DFT-PBE run on Al3P2Sb (No. 156) finished: volume = 23.7 Å³ per atom
DFT-PBE run on Sc3Ga2AlN6 (Cm), at 16 GPa finished: volume = 11.4 Å³ per atom